half-Heusler NbCoSb; DFT (PBEsol); minimum optical phonon frequency ω_min at the Γ point (imaginary modes negative) 198.9 1/cm
WRuN2 (P63/mmc); PET-OMat-S (machine-learned potential); C44 27.26 GPa
cubic Ba3SrTe4 (Pm-3m), +2% uniaxial strain along [110]; HSE06@PBE; computed direct gap E_g,dir 2.140 eV
tetragonal Ca4Al2TaNbO12 (I4/mmm); MACE-MPA-0 (machine-learned potential); formation energy per atom -3.09 eV atom⁻¹
cubic ZrI4 (P-43m); hybrid DFT (HSE06); computed direct gap E_g,dir 3.676 eV
orthorhombic MnTe (Cmcm), -3% uniaxial strain along [010], other dimensions held; DFT (PBEsol); mean distance to the closest neighbouring atom 2.712 Å; shortest Mn–neighbor distance in the first coordination shell 2.712 Å; longest Mn bond length in the first coordination shell 2.882 Å
orthorhombic Pb3SeO6 (Cmcm); vdW-DF-C09 (remark: doubtful); m_h* (harmonic average over directions) 3.233 mₑ
NiAg3 (Cmmm); DFT (PBE); formation energy per atom 0.18 eV atom⁻¹
InGa2As3 (P63mc); hybrid DFT (HSE06); computed direct gap E_g,dir 0.397 eV
rocksalt VN (Fm-3m); RPBE; density of electronic states g(E) within roughly 0.2 eV on either side of the Fermi level 0.884 states/eV per atom; average band velocity magnitude at E_F 4.129 10⁵ m/s
zincblende SiGe (F-43m), +1% biaxial strain in the (001) plane, other dimensions held; MACE-MPA-0 (machine-learned potential); minimum optical phonon frequency ω_min at the Γ point (imaginary modes negative) 303.2 1/cm
BiOBr, sheet; DFT (PBEsol); E_vac − E_VBM 7.16 eV
O'3-NaNiO2 (C2/m); DFT (PBEsol); magnetization M 0.25 μB per atom
MgNi2-type TiCo2, +2% uniaxial strain along [0001], other dimensions held; MEAM (force field); E_strained − E_unstrained 4.533 meV/atom; uniaxial stress σ (positive in tension) 5.873 GPa
monoclinic NbReSi4 (C2/m), +2.4% biaxial strain in the (001) plane; DFT (r2SCAN); density of electronic states g(E) within roughly 0.2 eV on either side of the Fermi level 0.186 states/eV per atom
Hf5NbC6 (C2/m), +2.4% biaxial strain in the (001) plane; DFT (PBEsol); density of electronic states g(E) within roughly 0.4 eV on either side of the Fermi level 0.198 states/eV per atom
FeNiBi2 (Cmmm), -2.4% uniaxial strain along [100]; DFT (PBEsol); density of electronic states g(E) within roughly 0.4 eV on either side of the Fermi level 0.811 states/eV per atom; degree of spin polarisation around E_F -28.58 %; largest single-site spin moment (m_max) 2.394 Bohr magnetons; E_strained − E_unstrained 3.675 meV/atom; uniaxial stress σ (positive in tension) -2.493 GPa
monoclinic Ta2Nb2V3N7 (C2/m), +1.2% biaxial strain in the (001) plane; DFT (PBEsol); volume 9.8 A^3/atom
CuBiTe2 (R-3m); SevenNet-0 (machine-learned potential) (remark: without LO-TO splitting); highest-frequency Γ mode without LO–TO splitting 121 1/cm
monoclinic IrCoGeSi (P2_1), +3% biaxial strain in the (001) plane, other dimensions held; DFT (PBE); E_strained − E_unstrained 19.74 meV/atom; average in-plane stress (tensile positive) 6.341 GPa
tetragonal Mg2ZnO3 (I4/mmm); DFT (PBEsol); volume 9.5 A^3/atom
rhombohedral CuInAl4S8 (R3m), -0.5% biaxial strain in the (11-20) plane; SevenNet-0 (machine-learned potential); E_strained − E_unstrained 0.443 meV/atom; average in-plane stress (tensile positive) -0.756 GPa
KLaTi2O6 (Fm-3m); DFT (PBE); average electron effective mass 0.57 mₑ
orthorhombic YInAl2N4 (Pmmm), at 2.5 GPa; DFT (PBEsol); volume 11.2 A^3/atom